Formula, System, Method, Remark, Energy cost of splitting off one atom as an isolated adatom [eV]
a 3-atom Cu cluster on bare bixbyite In2O3(111), "lowest form found, unreacted with the surface", PBEsol, the same calculation in r2SCAN+rVV10 missed its lab check; rests on an intact structure that is metastable against reacting with the surface, 0.50
Co(0001)-supported Al6 cluster, "putative global minimum, unreacted with the surface", r²SCAN+rVV10, "this method missed its lab check; a larger cell may hold a lower, longer shape; the program warned about an electronic state", 0.49